DFT results

At the HSE06 on r2SCAN geometries level, an O atom (bonded to 1 Ga and 2 Zn; to 1 Ga and 3 Zn without the defect; 2.79 Å from the defect) at an O vacancy with one H 3.9 Å away (charge -1; as H on metal; the missing O was bonded to 4 Zn; the metals nearest to the vacant site are Zn at 1.6 Å, Zn at 1.8 Å, Zn at 1.9 Å, Zn at 2.1 Å and Zn at 2.9 Å) in Ga-Zn-O in the amorphous phase (Ga:Zn at. ratio 1:2) (remark: such values missed their lab check; a learned potential made the glass; it may ionize in a larger cell; metals trap two of the electrons, and in HSE06 such forms are almost never as stable as charge +1) shows a ¹⁷O quadrupolar coupling constant C_Q of 4.44 MHz. According to HSE06, a nitrogen-for-phosphorus substitution next to an indium vacancy in InP (indium phosphide) (charge -2, spin 1/2, about Cs symmetry, nucleus: P with 4 In at 2.56 to 2.58 Å, 4.06 Å from the atom with the most spin, mean of 2 alike) (remark: the isotropic part lacks core polarization) has an eigenvalue of A(³¹P) closest to zero of 21.0 MHz, an intermediate-magnitude principal value of the ³¹P hyperfine tensor of 21.6 MHz and a ³¹P HFC A_zz (principal value of largest magnitude) of 65.1 MHz. At the transition-state theory on HSE06-D3(BJ)//r2SCAN+rVV10 level, the ligand transfer F* + Ga(CH3)3 → CH3* + GaF(CH3)2, which hands CH3 to a top Hf atom (originally bonded to 6 F) on (100) facet of HfF4 (surface area of 1.52 nm² per cell) (remark: r2SCAN+rVV10 missed its lab check on barriers; a lower path may exist; the products lie above the transition state) shows a log10 of the kinetic constant in s⁻¹ for the adsorbed molecule passing over the barrier at 150 °C of 10.9, a log10 of the kinetic constant in s⁻¹ for the adsorbed molecule passing over the barrier at 250 °C of 11.2 and a log10 of the kinetic constant in s⁻¹ for the adsorbed molecule passing over the barrier at 350 °C of 11.3. According to LAK on r2SCAN geometries, an In atom (bonded to 5 O at 2.08 to 2.25 Å) in a-InGaZnO (In:Ga:Zn = 10:1:1) (pristine structure from quench run 5) (remark: such values missed their lab check, which had only other elements; a learned potential made the glass) has a ¹¹⁵In quadrupolar coupling constant C_Q of 297 MHz. At the PBEsol level, the band of the O-H stretch of hydrogen-bonded OH bonded to two Zr (one mode per cell) at the reacting site after the step O-H* + HfCl4 → O-HfCl3* + HCl on hydroxylated monoclinic ZrO2(-111), with 4.5 bridging OH per nm² (1.3 nm² cell) (remark: not checked against measurements; the product may have lower forms) shows an IR band intensity per simulation cell (electric field along the surface normal) of 53 km/mol. According to RPBE on r2SCAN geometries, In on Ru's site in RuAl (Pm-3m) (rich limits set by the pure elements or spontaneous vacancies, ignoring other compounds) (remark: not checked against measurements) has a solution energy of In under Ru-rich conditions, relative to bulk In of 1.24 eV and a solution energy of In under Al-rich conditions, relative to bulk In of -0.02 eV. At the harmonic transition-state theory on optB88-vdW//rev-vdW-DF2 level, the reaction Mo(CH2CHCH2)Cp(CO)2* → Mo(CH2CHCH2)(CO)2* + (Cp)* on Mo(321) precovered with 10.8 H per nm² (in-plane cell area 1.67 nm²) (remark: the same calculation in rev-vdW-DF2 missed its lab check on clean surfaces' barriers; an adsorbate's ring lies on the surface, and has nearly left its metal; the barrier may be too high, as the path starts above the reactants' lowest state; may be too fast, as any rise to the separated fragments isn't counted) shows a log10 of the forward rate constant in s⁻¹ at 200 °C of 10.4, a log10 of the forward rate constant in s⁻¹ at 300 °C of 11.0 and a log10 of the forward rate constant in s⁻¹ at 400 °C of 11.5. At the r2SCAN level, one impact of a neutral 25 eV Ar atom on hydroxylated monoclinic HfO2(001), with 7.6 bridging OH per nm², after adding 7.6 HF per nm² (normal incidence, b(H) = 1.80 Å and b(F) = 0.96 Å, with H 0.1 Å above and F 0.9 Å below the top, T_s = 0 K, taken at maximum projectile force) (remark: not checked against measurements; one trajectory, not a mean) shows an E_pot relative to the resting slab plus the isolated projectile of 9.12 eV.